According to r²SCAN, CoPtSe4 (C2/m) (remark: doubtful: it includes the strain energy of another functional's geometry) has a formation enthalpy of -0.37 eV/atom.
According to r2SCAN-L, Y2OsPt3Si4 (yttrium osmium platinum silicide) (P-4m2, #115) has an electronic density of states near the Fermi level (within about 0.2 eV) of 0.306 states/eV per atom.